First-principles data

interstitial O in non-crystalline In-Ga oxide of metal ratio In:Ga = 3:1, site of a peroxide dumbbell at defect charge 0, one O lying 1.95 Å from Ga and 2.22 Å from In, its partner 1.93 Å from Ga and 2.33 Å from In; DD-PBE0 (remark: a learned potential made the glass; not checked against measurements, and a related check on crystals missed; a single hole may be bound too weakly; one site in one model); effective correlation energy U -0.82 eV
0.5 ML O(3-fold hollow)/Mo(110)-(2×1), surface Mo atom (bonded to O and 10 Mo, and to 2 C of the adsorbate; 1.1 Å below the adsorbate-free surface's top heavy atom; one of 2 alike) beside intact adsorbed 3-hexyne, at a coverage of 0.89/nm²; RPBE ΔSCF on r2SCAN+rVV10 geometries (remark: its lab check passed, but had no case like this; a bond of the surface opens); core-level Mo 3d5/2 binding energy (from the Fermi level, calibrated to one measured line) 228.15 eV; core-level Mo 3d5/2 binding-energy shift (relative to the substrate's own line) 0.26 eV
otherwise H-saturated Si(110), reaction Cl* + H* → HCl(g) (recombinative desorption) at two top atoms that surface each other across a trough (Si-Cl and Si-H), 1.25 nm² surface cell; RPBE//r2SCAN+rVV10 (remark: r2SCAN+rVV10 missed its lab check on barriers); activation barrier 2.71 eV; reverse barrier (from the adsorbed products) 0.10 eV; overall barrier (largest rise from any state to a later one, desorption included) 2.71 eV
polar Pca2₁ ZrO$_{2}$ containing In on 6.25% of cation sites together with compensating O-site vacancies on 1.56% of O sites, (001) film, +2% biaxial strain, one Zr$_{30}$In$_{2}$O$_{63}$ SQS; r2SCAN (remark: not checked against measurements); lattice constant a 5.391 Å; lattice constant b 5.182 Å; lattice constant c 5.057 Å
wurtzite AlN with Mg on 6.25% of the cation sites and compensating vacancies on 2.08% of the N sites, stress-free, one quasi-random Al45Mg3N47 cell, single domain; LDA (remark: not checked against measurements); piezoelectric constant e33 1.76 C/m²; piezoelectric constant e31 -0.63 C/m²; piezoelectric constant e15 -0.37 C/m²; piezoelectric constant e31,f of a clamped film -1.22 C/m²
amorphous WO3 with 4.1 OH per nm² (a model of tungsten's native oxide), carrying the product of Mo(CO)6 → Mo(CO)5* + CO, H2 adsorbed, 1.46 nm² cell, gas at 10 Pa; transition-state theory on rev-vdW-DF2//r2SCAN+rVV10 (remark: not checked against measurements; one patch of a glass that a learned potential made; the precursor's own reaction is doubtful); log10 of the equilibrium fractional coverage by the intact molecule, ignoring reactions (250 °C) -7.4
an O vacancy with added F near the interface of amorphous Al2O3 on amorphous InGaZnO4, 6.6 Å into the amorphous InGaZnO4 from interface 2; HSE06 (remark: one site in one model; a lower structure may be missing; not checked against measurements); binding energy (positive if bound) relative to a free F atom (Fermi level at the VBM of amorphous InGaZnO4) 2.33 eV; binding energy (positive if bound) relative to a free F atom (Fermi level at mid-gap of amorphous InGaZnO4) 3.64 eV
a single Au adatom at an A step (with a square microfacet) of Al(111); PBEsol (remark: the same calculation in r2SCAN+rVV10 missed its lab check on barriers); hopping barrier on the upper terrace 0.103 eV; hopping barrier along the step's foot 0.483 eV; barrier for descending the step by a hop, from its upper edge 0.289 eV; Ehrlich-Schwoebel barrier by a hop (descent saddle less terrace saddle) 0.142 eV; barrier for descending the step by exchange, from its upper edge 0.003 eV; Ehrlich-Schwoebel barrier by exchange (descent saddle less terrace saddle) -0.144 eV